Within TM, In₃Au₂Sb₃P₂ (space group C2/m) (remark: doubtful: it includes the strain energy of another functional's geometry) is found to have an energy of mixing from In3Au2Sb5 and In3Au2P5 in the C2/m structure of -9.630 meV/atom.
In₃Au₂SbP₄ (space group Cm) was studied in PBEsol (remark: doubtful: the cell and its end members may not have kept one structure), where its energy of mixing from In3Au2Sb5 and In3Au2P5 in the C2/m structure equals 9.529 meV/atom.